Crystal & Space group & System & Method & Remark & Formation energy with Fermi level in mid gap [eV] & Most stable charge with Fermi level in mid gap [e] \\
\hline
rutile SnO2 & P4_2/mnm & Ba(Sn), atoms exchanged with reservoirs of the pure elements & rev-vdW-DF2 with HSE06 band edges & not checked against measurements & 4.48 & -1 \\